We ran optB88-vdW on Mg4ZrN4 (P-43m, no. 215) (+0.5% biaxial strain in the (001) plane) and found that its average electron effective mass is 0.36 m_0. When Mg3SSe2 (P3m1, no. 156) is calculated with PBEsol, the ΘD (elastic) is 267.5 K. We ran MACE-MPA-0 (machine-learned potential) on La2MnVO6 (P4/mmm, no. 123) and found that its min. optical phonon freq. at Γ (imag. as negative) is -86.36 cm^-1. When Nb2V2CN3 (Imm2, no. 44) is calculated with LDA+SOC, the electronic density of states near the Fermi level (within about 0.2 eV) is 0.510 states/eV per atom.